Computed values

Mg3MoN4 (space group P63mc); r²SCAN; G-modulus 58 GPa; modulus of elasticity 151 GPa
alpha-MnAs (space group P63/mmc); r²SCAN; G-modulus 45 GPa; modulus of elasticity 110 GPa